{"compound": "orthorhombic MgMoTeO₆", "space_group": "P2₁2₁2", "method": "hybrid DFT (HSE06)", "computed bandgap [eV]": 4.18}